Computed values

- hydroxylated β-Ga2O3(010), with 5.8 terminal OH and 5.8 bridging OH per nm², surface Ga atom (bonded to 5 O, and to O of the adsorbate; 1.8 Å below the adsorbate-free surface's top heavy atom) beside the adsorbed product of the step O-GaMe2* + H2O → O-GaMe(OH)* + CH4 (earlier: GaMe3 binds at O-H and loses Me as CH4), coverage 0.73 per nm²: r2SCAN on r2SCAN+rVV10 geometries (remark: the product may have lower forms) net Bader charge of the gallium atom in the ground state 2.00 e, Bader charge of Ga with the core hole (hole charge included) 2.41 e